Computed values

CGeV2 (P63/mmc), +2.25% [1-100]/[11-20] shear strain
functional: MS-PBEl
density of states within about 0.2 eV of the Fermi level: 0.587 states/eV per atom

CrO2Sn (P63/mmc)
functional: optB88-vdW+U
density of states within about 0.2 eV of the Fermi level: 0.104 states/eV per atom
spin polarisation near the Fermi level: 1.13 %
largest spin moment on one atom: 3.028 μB

Ag2CuIn (Imm2)
functional: rSCAN
density of states within about 0.2 eV of the Fermi level: 0.276 states/eV per atom
mean Fermi velocity: 12.90 10⁵ m/s

IrRu2Sc3 (P4/mmm)
functional: r2SCAN
density of states within about 0.2 eV of the Fermi level: 0.533 states/eV per atom
Drude plasma energy (along c): 6.579 eV
resistivity times mean free path, ρλ (mean over directions): 8.571 10⁻¹⁶ Ω m²
resistivity times mean free path, ρλ (in the basal plane): 8.370 10⁻¹⁶ Ω m²
resistivity times mean free path, ρλ (along c): 9.005 10⁻¹⁶ Ω m²

HfTaNb (Imma)
functional: HSE06
density of states within about 0.2 eV of the Fermi level: 1.442 states/eV per atom

N2ScZr (P4/mmm), -0.5% [110] uniaxial strain
functional: AM05
density of states within about 0.2 eV of the Fermi level: 0.222 states/eV per atom
mean Fermi velocity: 8.726 10⁵ m/s

Ti3Pt (Pm-3n), +4.5% shear strain between [001] and [110]
functional: r2SCAN
density of states within about 0.2 eV of the Fermi level: 1.146 states/eV per atom
energy relative to the unstrained cell: 4.811 meV/atom
shear stress: 2.386 GPa

Al5TiY4 (P4/mmm)
functional: r2SCAN
density of states within about 0.2 eV of the Fermi level: 0.344 states/eV per atom
spin polarisation near the Fermi level: -9.49 %
largest spin moment on one atom: 0.970 μB

Zr2ReRh (P4/mmm)
functional: AM05
density of states within about 0.2 eV of the Fermi level: 0.294 states/eV per atom

orthorhombic B2Ru, (010)-plane biaxial strain: +0.5%
functional: TPSS
density of states within about 0.2 eV of the Fermi level: 0.212 states/eV per atom

GeSiTa2Ti2 (P4mm), +1.5% [110]/[001] shear strain
functional: LDA
density of states within about 0.2 eV of the Fermi level: 0.548 states/eV per atom
energy relative to the unstrained cell: 0.896 meV/atom
shear stress: 1.304 GPa

Al7La2Mg (P-4m2)
functional: HSE06
density of states within about 0.2 eV of the Fermi level: 0.461 states/eV per atom

Hf2SbW (P4/mmm)
functional: HSE06
density of states within about 0.2 eV of the Fermi level: 0.632 states/eV per atom
mean Fermi velocity: 4.296 10⁵ m/s

Ag4In3Sn (P-6m2)
functional: r2SCAN
remark: doubtful
density of states within about 0.2 eV of the Fermi level: 0.426 states/eV per atom

Ta4Nb5 (P-3m1), on the lattice of Ta4W5
functional: rSCAN
density of states within about 0.2 eV of the Fermi level: 1.204 states/eV per atom

CaGe2Ir2 (I4/mmm)
functional: r2SCAN
density of states within about 0.2 eV of the Fermi level: 0.614 states/eV per atom
Drude plasma energy (mean over directions): 5.634 eV
Drude plasma energy (in the basal plane): 5.744 eV
Drude plasma energy (along c): 5.406 eV
resistivity times mean free path, ρλ (mean over directions): 10.10 10⁻¹⁶ Ω m²
resistivity times mean free path, ρλ (in the basal plane): 9.794 10⁻¹⁶ Ω m²

Sc2Cd (Cmcm), on the lattice of Sc2Zn
functional: vdW-DF-cx
density of states within about 0.2 eV of the Fermi level: 1.116 states/eV per atom

TiVGaAl (Pmmm)
functional: PBEsol
density of states within about 0.2 eV of the Fermi level: 0.681 states/eV per atom
mean Fermi velocity: 3.999 10⁵ m/s
shear modulus (Hill average): 68.12 GPa
Young's modulus (Hill average): 176.1 GPa
Poisson's ratio (Hill average): 0.292
longitudinal speed of sound in a polycrystal: 6.434 km/s

GaInTe (P3m1), -2% [0001] uniaxial strain
functional: LDA
density of states within about 0.2 eV of the Fermi level: 0.306 states/eV per atom
mean Fermi velocity: 7.472 10⁵ m/s
energy relative to the unstrained cell: 0.765 meV/atom
uniaxial stress, positive in tension: -0.541 GPa

MoRh2 (Immm)
functional: MS-PBEl
density of states within about 0.2 eV of the Fermi level: 1.052 states/eV per atom
mean Fermi velocity: 3.883 10⁵ m/s

AlCaMgZn2 (I-4m2), (001)-plane biaxial strain: -1.5%
functional: r²SCAN+D3(BJ)-ATM
density of states within about 0.2 eV of the Fermi level: 0.466 states/eV per atom
mean in-plane stress, positive in tension: -1.406 GPa

GeSc4Se2Te (P2/m)
functional: LDA
density of states within about 0.2 eV of the Fermi level: 0.402 states/eV per atom

CoMoPbRh5 (Pmmm), at the lattice parameters of MoCoRh5Ga
functional: PBEsol
density of states within about 0.2 eV of the Fermi level: 0.696 states/eV per atom

C2Hf2Zr (R-3m)
functional: optB88-vdW
density of states within about 0.2 eV of the Fermi level: 0.506 states/eV per atom